First-principles data

r²SCAN+U run on Cs3NiO3 (P-1) finished: magnetic moment = 0.0 Bohr magnetons per atom
r2SCAN run on CuN2Nb (R-3m) finished: magnetic moment = 0.0 Bohr magnetons per atom
r²SCAN+rVV10 run on Bi2Pb4Te (R-3m) finished: magnetic moment = 0.0 Bohr magnetons per atom
r²SCAN+rVV10 run on Ba2InLiTe3 (P3m1) finished: magnetic moment = 0.0 Bohr magnetons per atom
r2SCAN run on Th4OsCSb2 (P-3m1) finished: magnetic moment = 0.0 Bohr magnetons per atom
PBEsol run on DyRhZn2 (Fm-3m) (remark: 4f moments left out) finished: magnetic moment = 0.0 Bohr magnetons per atom
r2SCAN run on BeTe2Zn (P-4m2) finished: magnetic moment = 0.0 Bohr magnetons per atom
r2SCAN run on CoIr2KTe8 (P-1) finished: magnetic moment = 0.0 Bohr magnetons per atom
r2SCAN run on RbTe2Y (P63/mmc) finished: magnetic moment = 0.0 Bohr magnetons per atom
r2SCAN run on Cl2Li2S2Sn (R-3m) finished: magnetic moment = 0.0 Bohr magnetons per atom
r2SCAN run on Tl3InSb2Te2Se4 (P3m1) finished: magnetic moment = 0.0 Bohr magnetons per atom
r2SCAN run on RaN4 (Pnma) finished: magnetic moment = 0.0 Bohr magnetons per atom
r²SCAN+rVV10 run on AlAs2O6V (R3) (remark: the magnetic order is undecided) finished: magnetic moment = 0.2 Bohr magnetons per atom
HSE06 run on HgTe3Zn2 (Cmc21) finished: magnetic moment = 0.0 Bohr magnetons per atom
r2SCAN run on V2CH (P-3m1) finished: magnetic moment = 0.0 Bohr magnetons per atom
r2SCAN run on C5Ti2V4 (R-3m) finished: magnetic moment = 0.0 Bohr magnetons per atom